Simulation summary

Compound & Space group & System & Theory & Remark & Result \\
\hline
trigonal Zn$_2$MgO$_3$ & P3m1 & biaxially strained by +1% in the (0001) plane & PET-OMAD-S+D3(BJ) (machine-learned potential) & - & average lattice thermal conductivity at 300 K 34.34 W/m-K; lattice thermal conductivity perpendicular to the c axis at 300 K 37.67 W/m-K; lattice thermal conductivity parallel to c (300 K) 27.70 W/m-K; κ$_l$,avg (300 K, no isotope scattering) 37.02 W/m-K \\
chalcopyrite In$_{0.5}$Ga$_{0.5}$P & - & - & PET-OMat-S (machine-learned potential) & - & average lattice thermal conductivity at 300 K 35.87 W/m-K; lattice thermal conductivity perpendicular to the c axis at 300 K 37.52 W/m-K; lattice thermal conductivity parallel to c (300 K) 32.57 W/m-K; κ$_l$,avg (300 K, no isotope scattering) 36.65 W/m-K \\
cubic GaAuCa$_2$ & Fm$\bar{3}$m & - & PBEsol & - & bulk modulus B$_0$ 50 GPa \\
ScInN2 & I41/amd & +1.5% biaxial strain in the (001) plane & PBEsol & - & strain energy E$_s$ 4.662 meV/atom; average of the two in-plane principal stresses (tension taken as positive) 4.252 GPa \\
tetragonal IrCr & P4/mmm & - & LAK & - & DOS near E$_F$ (about ±0.4 eV) 0.918 states/eV per atom \\
orthorhombic SnAg$_2$BaS$_4$ & I222 & - & r²SCAN & without LO-TO splitting & highest phonon wavenumber at q = 0 (without LO–TO splitting) 348 cm⁻¹ \\
cubic In$_2$Pd & Fm$\bar{3}$m & - & TM & - & cell volume per atom 21 Å³ per atom \\
trigonal Ir$_2$Si$_3$ & P$\bar{3}$m1 & - & revTPSS & - & DOS near E$_F$ (about ±0.2 eV) 0.222 states/eV per atom \\
orthorhombic PtCs$_2$S$_2$ & Immm & - & OFR2 & doubtful & electron band mass 1.01 m₀ \\
Mg2Cu3S4Te & R3m & -1.5% uniaxial strain along [0001] & HSE06 & - & cell volume per atom 21 Å³ per atom \\
AlGa3P3Sb & P3m1 & - & PBEsol & - & elastic constant C$_{44}$ 33.11 GPa; Poisson's ratio (Voigt–Reuss–Hill average) 0.274; Vickers hardness H$_V$ from an empirical formula 5.873 GPa; longitudinal sound speed in the polycrystalline material 5.431 km/s; polycrystalline shear wave velocity 3.033 km/s; Debye temperature Θ$_D$ from the average sound velocity 358.0 K \\
orthorhombic B$_3$P$_2$Sb & Imm2 & at a pressure of 4 GPa & r²SCAN & - & distance from boron to the furthest atom in its first coordination sphere 2.188 Å; relative volume change -2.603 % \\
Zn4SSeTe2 & P3m1 & - & Stillinger-Weber (force field) & without LO-TO splitting & highest phonon wavenumber at q = 0 (without LO–TO splitting) 414 cm⁻¹ \\
orthorhombic ordered Mg$_{0.25}$Zn$_{0.75}$Se$_{0.75}$Te$_{0.25}$ & Pmm2 & - & TPSS & - & enthalpy of formation -0.8 eV atom⁻¹ \\
tetragonal AgNiHf & I4mm & - & LAK & - & cell volume per atom 17 Å³ per atom \\
tetragonal Cu$_2$CaP & I$\bar{4}$m2 & - & PBEsol & - & min. optical phonon freq. at Γ (imag. as negative) 99.89 cm⁻¹; phonon-limited basal-plane resistivity at 300 K 73.16 μΩ-cm; ρ$_c$ (phonon-limited, 300 K) 54.27 μΩ-cm; dimensionless electron–phonon coupling λ$_{el}$-ph 0.745; conduction-electron mean free path at 300 K 3.210 nm \\
orthorhombic BiSbS$_2$F$_2$ & Pmn2$_1$ & - & PBEsol+D3(BJ) & doubtful: it includes the strain energy of another functional's geometry & ΔE$_{mix}$ vs. Pnma BiSF and Pnma SbSF 4.172 meV/atom \\
trigonal MoNbS$_3$Se & P3m1 & - & PBEsol & doubtful: it includes the strain energy of another functional's geometry & enthalpy of formation -1.0 eV atom⁻¹ \\
monoclinic Ge$_5$C$_3$ & Cm & - & PBEsol & - & bulk modulus B$_0$ 116 GPa \\
monoclinic ordered Ba$_{0.125}$Sr$_{0.875}$Sn$_2$ & Pm & - & PET-OMat-S (machine-learned potential) & - & cell volume per atom 34 Å³ per atom \\
WRuNi2 & Cmmm & - & HSE06 & - & DOS near E$_F$ (about ±0.4 eV) 0.489 states/eV per atom \\
orthorhombic AlGa$_3$NP$_3$ & Pmm2 & - & r²SCAN & - & lattice parameter along the a axis 3.704 Å; length of lattice vector b 3.707 Å; c-axis length 10.37 Å; volumetric mass density 4.002 g/cm³; mean nearest-neighbour distance 2.236 Å \\
orthorhombic ordered In$_{0.8}$Ga$_{0.2}$As$_{0.8}$P$_{0.2}$ & Imm2 & - & PBEsol & - & isotropic shear modulus μ (Hill approximation) 29.94 GPa; Young's modulus E in the Hill approximation 76.92 GPa; largest normal-mode wavenumber at the simulation cell's Brillouin-zone center 311.9 cm⁻¹; ΔE$_{mix}$ vs. Imm2 Ga$_5$As$_4$P and Imm2 In$_5$As$_4$P 13.87 meV/atom; Poisson's ratio (Voigt–Reuss–Hill average) 0.285; Vickers hardness H$_V$ from an empirical formula 4.521 GPa \\
Cu2GeCl6 & R-3 & - & PET-OMat-S+D3(BJ) (machine-learned potential) & - & bulk modulus B$_0$ 20 GPa \\